* InSbTe3 in Cc: GGA-PBE avg. NN distance at the In site (6 neighbors) 3.282 angstrom
* LuInSi2O7 in C2: r2SCAN meta-GGA avg. NN distance at the In site (6 neighbors) 2.177 angstrom
* Bi3InSeTe5 in Cm: r2SCAN meta-GGA avg. NN distance at the In site (6 neighbors) 3.037 angstrom
* YIn4N5 in C2/m: r2SCAN meta-GGA avg. NN distance at the In site (6 neighbors) 2.345 angstrom
* Ge2InSbTe5 in Cm: GGA-PBEsol avg. NN distance at the In site (6 neighbors) 2.995 angstrom
* In3Ga2N5 in C2/m: GGA-PBEsol avg. NN distance at the In site (6 neighbors) 2.291 angstrom
* Bi2In4SeTe8 in Cm: r2SCAN+D3(BJ) avg. NN distance at the In site (6 neighbors) 3.008 angstrom
* InScN2 in C2/m: GGA-PBEsol avg. NN distance at the In site (6 neighbors) 2.308 angstrom